First-principles data

Crystal & Space group & Case & Method & Result \\
\hline
monoclinic Co2 Fe3 Pd5 & C2/m & +1.6% equibiaxial strain in (100) & GGA-PBE & longest Co–neighbour distance in the first coordination sphere 2.739 angstrom; strain along the (100) plane normal -1.165 % \\
triclinic ordered W$_{0.75}$Mo$_{0.25}$ & P$\bar{1}$ & - & EAM (force field) & atomic volume 15.9 Å3/atom \\
tetragonal K1 La1 O6 Sn2 & P4/mmm & - & GGA-PBE & ΔH$_f$ -2.08 eV/atom \\
Cs2AgBiI6 & P4/mmm & - & PET-OMAD-S (machine-learned potential) & atomic volume 43.8 Å3/atom \\
tetragonal Co2 Rh1 Ta1 & P4/mmm & under biaxial strain of +1.5% in the (100) plane, other dimensions fixed & AM05 & near-Fermi-level density of states (DOS, window half-width ≈ 0.2 eV) 0.896 states/eV per atom; Fermi-surface average of v$_F$ 2.915 10⁵ m/s \\
orthorhombic zirconium disulfide & Pca2$_1$ & - & PET-OMat-S (machine-learned potential) & atomic volume 20.3 Å3/atom \\
Ti4NbN5 & I4/m & -3% biaxial strain in the (001) plane & r²SCAN & lattice constant a 6.558 angstrom; c-axis length 4.337 angstrom; calculated density 6.310 g cm⁻³; average distance from each atom to its closest neighbor 2.050 angstrom; min. Ti–1NN distance 2.033 angstrom; longest Ti–neighbour distance in the first coordination sphere 2.169 angstrom \\
trigonal ordered TiS$_{0.5}$Se$_{1.5}$ & P3m1 & - & LDA & near-Fermi-level density of states (DOS, window half-width ≈ 0.2 eV) 0.306 states/eV per atom; Voigt–Reuss–Hill shear modulus 32.28 GPa; polycrystalline Young's modulus (Hill) 78.76 GPa; single-crystal elastic constant C11 136.2 GPa; single-crystal elastic constant C12 31.94 GPa; single-crystal elastic constant C13 17.49 GPa \\